Calculated properties

According to r²SCAN+rVV10, the (0001) surface of LaB2N3 (P63/mcm) has a surface formation energy of 1.64 J/m².